r²SCAN run on orthorhombic KNaAl2O9As2 in No. 62 finished: distance between the nearest arsenic and oxygen atoms = 1.64 Å, distance between the nearest aluminum and oxygen atoms = 1.82 Å, distance between the nearest sodium and oxygen atoms = 2.24 Å, distance between the nearest potassium and oxygen atoms = 2.61 Å
r²SCAN run on rhombohedral GaCr6As in No. 148 finished: log-log slope of magnetic moment versus volume = 0.95, hydrostatic bulk modulus = 86.9 GPa
HSE06 run on Cd(NH2)I in Pmma finished: computed E_gap = 3.43 eV
r²SCAN run on tetragonal Ta4SiSb2 in No. 140 finished: volume per atom = 18.9 Å^3/atom
r2SCAN+rVV10 run on trigonal MoW3Se2S6 in No. 156 finished: per-atom electron population of the occupied W(5d) states = 4.9, occupied W 5d band centre relative to the VBM = -3.67 eV, per-atom electron population of the occupied Mo(4d) states = 5.1, occupied Mo 4d band centre relative to the VBM = -3.85 eV, per-atom electron population of the occupied Se(4p) states = 4.2, occupied Se 4p band centre relative to the VBM = -3.56 eV
r²SCAN run on La2IrPtZn4 in Amm2 finished: density of states at the Fermi level with spin-orbit coupling = 0.45 per eV per atom, cohesive energy including spin-orbit coupling = 3.79 eV per atom
r2SCAN shifted to the HSE06 gap+SOC run on tetragonal UMg3N4 in No. 139 finished: RI (long-wavelength limit) = 2.48, high-frequency relative permittivity = 6.14, refractive index at 589 nm = 2.60, long-wavelength birefringence = 0.071, birefringence Δn at 589 nm = 0.047, E_onset (direct absorption, α = 1/μm) = 2.87 eV
r²SCAN run on tetragonal Al4RhRu3 in No. 123 finished: average Bader charge of Ru = -2.13 e, average Bader charge of Rh = -1.92 e, average Bader charge of Al = 2.07 e
r2SCAN+rVV10 shifted to the HSE06 gap run on rhombohedral HgNa4P2 in No. 166 finished: computed optical absorption onset relative to E_g = 0.48 eV, E_onset (direct absorption, α = 10/μm) = 2.65 eV, 589 nm absorption coefficient due to k-conserving transitions = 1.2 per μm, ideal PCE at 0.5 μm absorber thickness (direct transitions only) = 15.3 %
r²SCAN run on tetragonal In4PtY5 in No. 123 finished: density of states at the Fermi level with spin-orbit coupling = 0.53 per eV per atom
r²SCAN run on cubic TiHg6P4Cl7 in No. 205 finished: computed smallest valence-to-conduction band separation at the same k-point = 0.73 eV, computed band-gap energy (incl. SOC) = 0.71 eV
r²SCAN run on orthorhombic KBe2B3O7 in No. 31 finished: distance between the nearest boron and oxygen atoms = 1.32 Å, distance between the nearest beryllium and oxygen atoms = 1.57 Å, distance between the nearest potassium and oxygen atoms = 2.73 Å
r²SCAN run on tetragonal Pd3Mg in No. 139 finished: average Bader charge of Mg = 1.61 e, average Bader charge of Pd = -0.54 e
r2SCAN+SOC run on trigonal VTiCl6 in No. 162 finished: m_orb(V) for M ∥ c = -0.026 μ_B, orbital magnetic moment of vanadium with spins along [1 −1 0] = -0.022 μ_B
r2SCAN+rVV10 shifted to the HSE06 gap run on orthorhombic NpRa2S4 in No. 55 finished: index of refraction along a at a wavelength of 589 nm = 2.30, refractive index n_b at 589 nm = 2.32, n (E ∥ c, λ = 589 nm) = 2.44
r2SCAN+rVV10 run on Ca2SbBr in C2/c finished: energy above the ground-state hull = 30 meV atom⁻¹, atomization energy per atom = 3.81 eV per atom, mass density = 3.77 g cm⁻³, heat of formation with spin-orbit effects included = -1.629 eV per atom